At the r²SCAN level, near-interfacial V_O defect with one N atom added, a-ZrO2 on a-Al2O3 (0.1 angstroms inside the Al2O3 (amorphous) from interface 1) (remark: one site in one model; the glass itself may hold the carrier; the passivant doesn't stay bonded at the defect; includes a wider rearrangement of the stack; an unsure charge correction; its depth differs with its charge; the same calculation in HSE06 missed its lab check) shows a +5/+2 trap level above the valence band edge of amorphous ZrO2 of 0.26 eV.